Simulation summary

Crystal & Space group & Method & Maximum local spin moment [μB] \\
\hline
La$_2$MnAlO$_6$ & P4/mmm & HISS & 3.433 \\
YV$_2$O$_6$ & P-31m & LDA & 0.428 \\